r2SCAN+rVV10 gives Mo(NMe2)4 adsorbed on hydroxylated α-Al2O3(0001), with 15.3 bridging OH per nm² (molecular adsorption, coverage 0.73 nm⁻²) (remark: not checked against measurements) an adsorption energy (negative if bound) of -0.82 eV.
ωB97M-V//r2SCAN+rVV10 predicts that AlEt3 adsorbed on bare α-quartz SiO2(0001), closed by siloxane bridges (molecular adsorption, coverage 0.70 nm⁻²) (remark: not checked against measurements; counts from the monomer, though the vapour can be largely dimers) has an adsorption energy (negative if bound) of -0.77 eV.